We ran ωB97M-V//r²SCAN+rVV10 on the reaction O-Hf(NEt2)3* + H → O-Hf(NEt2)2* + HNEt2 (ligand's removal by a hydrogen atom; following O-H* + Hf(NEt2)4 → O-Hf(NEt2)3* + HNEt2; the grafted Hf is bonded to one O and one OH of the surface) on α-cristobalite SiO2(101) with 4.9 single silanols per nm² (1.63 nm² cell) (remark: not checked against measurements; the surface has already gained unpaired spins) and found that its binding energy before reaction (negative if bound) is -0.32 eV.